When the H–N complex (H_i–N_O) in monoclinic HfO2 (P21/c, monoclinic) (charge +1, spin 1/2, on the O site with 3 Hf at a mean 2.08 Å, about C1 symmetry, nucleus: H with 1 N at 1.03 Å and 1 Hf at 2.47 Å, part of the defect, 1.03 Å from the atom with the most spin) is calculated with HSE06 (remark: this charge is never the stable one), the principal ¹H hyperfine value (smallest in size) is 3.97 MHz, the principal ¹H hyperfine value (middle in size) is -51.7 MHz and the principal ¹H hyperfine value (largest in size) is -90.5 MHz. We ran HSE06 on O on N's site next to interstitial H in Si2N2O (Cmc21) (charge +1, spin 1/2, about C1 symmetry, nucleus: H with 2 O at 2.34 to 2.42 Å and 2 N at 2.52 to 2.53 Å, part of the defect and with the most spin) (remark: this charge is never the stable one) and found that its principal ¹H hyperfine value (smallest in size) is 1416 MHz, its principal ¹H hyperfine value (middle in size) is 1418 MHz and its principal ¹H hyperfine value (largest in size) is 1421 MHz. When the H–F complex (H_i–F_O) in alpha-Al2O3 (R-3c, rhombohedral) (charge -1, spin 1/2, about C1 symmetry, nucleus: H with 1 Al at 1.58 Å, part of the defect, 2.17 Å from the atom with the most spin) is calculated with HSE06 (remark: this charge is never the stable one), the principal ¹H hyperfine value (smallest in size) is 33.3 MHz, the principal ¹H hyperfine value (middle in size) is 37.6 MHz and the principal ¹H hyperfine value (largest in size) is 78.4 MHz.